Crystal  Symmetry  Method  max. atomic moment [μB]  Volume magnetization μ0M [T]  Absolute DOS spin polarization at EF [%]  Energy of the lowest non-ferromagnetic order relative to the ferromagnetic state [meV per magnetic atom]
Ir3NiSr2  P63/mmc  DFT (r2SCAN)  0.71  0.20  29  0.9